spinel ZnIn2O4 [Fd-3m, No. 227], In self-interstitial by r2SCAN with HSE06 band edges (remark: further charges may be stable) → (3+/2+) charge transition level above the VBM 2.71 eV, (3+/2+) charge transition level below the CBM 0.24 eV, (2+/+) charge transition level above the VBM 2.84 eV, (2+/+) charge transition level below the CBM 0.11 eV, (+/0) charge transition level above the VBM 2.92 eV, (+/0) charge transition level below the CBM 0.03 eV
Zr2CuSi4 [Cmcm], (110) surface, ending in Zr over Si, Si and Cu by r²SCAN → work function φ 3.84 eV
Ti2Ni2GaSb [I-42d], (101) surface, ending in half a plane of Ni over TiSb, Ni and TiGa by r²SCAN → specific surface energy 2.01 J/m^2
monoclinic K3Co2F7 [C2, No. 5], (311) slab, outermost layer KF, subsurface Co and 2 F, from the bulk band edges by r2SCAN+U → E_vac − E_CBM 1.93 eV
monoclinic ordered AgInSe0.5S1.5 [C2, No. 5], vacancy on the Se sublattice by r2SCAN+rVV10 with HSE06 band edges (remark: further charges may be stable) → unpaired-electron count n_unp at a net charge of +2 0.00, unpaired-electron count n_unp at a net charge of 0 0.00, unpaired-electron count n_unp at a net charge of -1 1
scheelite LaNbO4, vacancy on the O sublattice by r2SCAN with HSE06 band edges → ZPL (h⁺ capture at q = +1) 3.46 eV, relaxation energy for hole capture in charge state +1 1.49 eV, ⟨ħω⟩ (h⁺ capture, initial q = +1) 41 meV, ΔE_b (classical, nonradiative hole capture, q = +1) 0.65 eV, luminescence peak if a centre of charge +1 captures a hole radiatively 1.97 eV, free-to-bound emission linewidth at 300 K (hole capture in charge state +1) 0.72 eV
tetragonal CsLiHgTe2 [I-4m2, No. 119], vacancy on the Li sublattice by r2SCAN+rVV10 with HSE06 band edges (remark: further charges may be stable) → unpaired-electron count n_unp at a net charge of 0 1, unpaired-electron count n_unp at a net charge of -1 0.00
orthorhombic MgSn2O3 [Pnma, No. 62], Ce dopant on a Sn site, Wyckoff position 4c at (0.36, 0.25, 0.83), growth conditions giving the defect its lowest formation energy by r2SCAN with HSE06 band edges → midgap formation energy 2.06 eV
orthorhombic Sm3InS6 [Pnnm, No. 58], (010) slab, outermost layer Sm, subsurface S and S, from the bulk band edges by HSE06 (remark: 4f levels left out) → ionization potential 5.34 eV
hexagonal BaIn2P2 [P63/mmc, No. 194], (0001) slab, outermost layer a half layer of Ba, subsurface P by r2SCAN+rVV10 (remark: The ionisation energy lies outside the usual range, so it may be wrong) → displacement of surface barium atoms away from the middle of the slab -0.43 Å
Ca3Ga4 [Immm], (103) surface, ending in Ca over Ga by r²SCAN → specific surface energy 0.84 J/m^2
Rh2O3(II)-type Al2O3, Si dopant on an Al site, at the chemical potential limit most favorable to the defect by r2SCAN with HSE06 band edges → defect formation energy at the valence band maximum (q = +1) -2.52 eV, defect formation energy at the valence band maximum (q = -1) 10.75 eV